tetragonal CsNaS (001) (No. 129) | r²SCAN | ionization potential 2.61 eV
ZnFeRhO4 (Imma), (001) surface | r2SCAN+U | ionization potential 5.03 eV
sulvanite-type copper vanadium telluride (100) | r2SCAN+rVV10 | ionization potential 4.40 eV
monoclinic Sr5CaO6 (131) (No. 12) | r²SCAN | ionization potential 3.78 eV
orthorhombic SrAg2SiS4 (010) (No. 23) | r2SCAN+rVV10 | ionization potential 5.26 eV
tetragonal Be2TeSe (102) (No. 122) | r²SCAN | ionization potential 5.83 eV
triclinic magnesium molybdate (010) (No. 2) | r²SCAN | ionization potential 7.18 eV
scheelite scandium vanadate (001) | r²SCAN | ionization potential 8.12 eV
Cs2Ba2O3 (R-3m), (0001) surface | r²SCAN | ionization potential 1.45 eV
tetragonal K2NiH5 (101) (No. 123), no spin | r²SCAN | ionization potential 2.99 eV
Sr(H2PO2)2 (C2/c), (100) surface | r2SCAN+rVV10 | ionization potential 6.35 eV
triclinic RbHSeO3 (001) (No. 2) | r²SCAN | ionization potential 5.56 eV